| Formula | Theory | Remark | Result |
|---|---|---|---|
| amorphous Si₄O₅N₂ | HSE06 on r2SCAN+rVV10 cells | a learned potential made the glass | calculated Eg (tail states included) 5.65 eV |
| amorphous InGaZnO4 of low density (5.24 g/cm³) | DD-PBE0 | a learned potential made the glass; larger cells give narrower gaps | calculated Eg including tail states 3.78 eV |
| amorphous Zr₂Al₂O₇ | PBEsol on r2SCAN+rVV10 cells | a learned potential made the glass | calculated Eg (tail states included) 3.74 eV |
| a-In-Zn-O with an In:Zn atomic ratio of 1:5 | HSE06 | a learned potential made the glass; this method's gaps are too narrow, to judge by measurements; larger cells give narrower gaps | calculated Eg including tail states 2.04 eV |
| amorphous SrTiO₃ | r2SCAN on r2SCAN+rVV10 cells | a learned potential made the glass | calculated Eg (tail states included) 3.57 eV |
| amorphous In-Al-Zn-O (In:Al:Zn = 1:1:1) | HISS | a learned potential made the glass; not checked against measurements; larger cells give narrower gaps | calculated Eg including tail states 3.72 eV |
| amorphous Y₂Si₂O₇ | HSE06 on r2SCAN+rVV10 cells | a learned potential made the glass | calculated Eg (tail states included) 6.02 eV |
| a-In-Zn-O with an In:Zn atomic ratio of 2:1 | DD-PBE0 | a learned potential made the glass; larger cells give narrower gaps | calculated Eg including tail states 2.55 eV |
| a-In-Zn-O with an In:Zn atomic ratio of 1:1 | DD-PBE0 | a learned potential made the glass; larger cells give narrower gaps | calculated Eg including tail states 2.64 eV |
| amorphous TiO₂ | DD-PBE0 on r2SCAN+rVV10 cells | a learned potential made the glass | calculated Eg (tail states included) 4.30 eV |
| amorphous HfO2 | HSE06 on r2SCAN+rVV10 cells | a learned potential made the glass | calculated Eg (tail states included) 5.57 eV |
| amorphous In-Ga oxide (In:Ga = 1:1) | HISS | a learned potential made the glass; larger cells give narrower gaps | calculated Eg including tail states 3.63 eV |
| amorphous In-Ga-Zn-O (In:Ga:Zn = 3:1:2) | HSE06 | a learned potential made the glass; this method's gaps are too narrow, to judge by measurements; larger cells give narrower gaps | calculated Eg including tail states 2.19 eV |
| fluorosilicate glass (SiOF) with 7% F | HSE06 on r2SCAN+rVV10 cells | the glass is a bond-switching model | calculated Eg (tail states included) 7.68 eV |
| a-In-Ga-O with an In:Ga atomic ratio of 1:2 | HSE06 | a learned potential made the glass; this method's gaps are too narrow, to judge by measurements; larger cells give narrower gaps | calculated Eg including tail states 2.92 eV |
| amorphous In-Ga-Zn-O (In:Ga:Zn = 2:1:3) | G₀W₀@r2SCAN | a learned potential made the glass; larger cells give narrower gaps | calculated Eg including tail states 2.57 eV |
| amorphous SnO₂ | DD-PBE0 on r2SCAN+rVV10 cells | a learned potential made the glass | calculated Eg (tail states included) 2.80 eV |
| amorphous Ga2O3 | DD-PBE0 | a learned potential made the glass; larger cells give narrower gaps | calculated Eg including tail states 4.87 eV |
| a-In-Zn-O with an In:Zn atomic ratio of 1:2 | G₀W₀@r2SCAN | a learned potential made the glass; larger cells give narrower gaps; not converged in some cells | calculated Eg including tail states 2.34 eV |
| amorphous La₂Si₂O₇ | PBEsol on r2SCAN+rVV10 cells | a learned potential made the glass | calculated Eg (tail states included) 4.19 eV |
| a-Ga-Zn-O with an Ga:Zn atomic ratio of 2:1 | DD-PBE0 | a learned potential made the glass; larger cells give narrower gaps | calculated Eg including tail states 4.44 eV |
| a-Sn-Zn-O with an Sn:Zn atomic ratio of 2:1 | DD-PBE0 | a learned potential made the glass; not checked against measurements; larger cells give narrower gaps | calculated Eg including tail states 3.02 eV |
| a-In-Sb-O with an In:Sb atomic ratio of 5:1 | HISS | a learned potential made the glass; not checked against measurements; larger cells give narrower gaps | calculated Eg including tail states 2.99 eV |
| amorphous In-Sc oxide (In:Sc = 5:1) | DD-PBE0 | a learned potential made the glass; not checked against measurements; larger cells give narrower gaps | calculated Eg including tail states 3.09 eV |